Simulation summary

crystal; case; functional; remark; reaction energy (final less initial state) [eV]
an As dangling bond (backed by one As, one Ga and one In) near the interface of Al2O3 on As-terminated In0.5Ga0.5As(001); 1.4 Å into the In0.5Ga0.5As from interface 2, the lower As-terminated (001) face of In0.5Ga0.5As against Al2O3, total charge 0, reaction: among the atoms of As-H + HF, a step that breaks As-H, As-H and Al-F and forms As-F and H-H; RPBE; "one path at one site in one model; the end is hardly a minimum; not checked against measurements"; 1.79
a Si dangling bond (backed by one Ge, one O and one Si) near the interface of HfO2/SiO2 on Si0.5Ge0.5(001) strained to Si; 0.7 Å into the Si0.5Ge0.5 from interface 1, the upper (001) face of Si0.5Ge0.5 against SiO2, total charge 0, reaction: among the atoms of Si• + H2S, a step that breaks Ge-Si, Hf-S and S-H and forms Si-H and Si-S; HISS; "one path at one site in one model; not checked against measurements"; 0.20
O vacancy near the interface of amorphous SiO2 on rutile SnO2(101); 1.9 Å into the rutile SnO2 from interface 1, total charge +1, reaction: H in the O vacancy → the vacancy + H on a nearby anion; HSE06; "one path at one site in one model; not checked against measurements"; -0.28
Ge dangling bond backed by two Si and one Ge near the interface of SiO2 on relaxed Si0.5Ge0.5(001); 0.5 Å into the Si0.5Ge0.5 from interface 2, total charge 0, reaction: Ge• + HCl → Ge-Cl + H; LC-ωPBE; "one path at one site in one model; the released atom ends up bonded, not free; not checked against measurements"; -0.58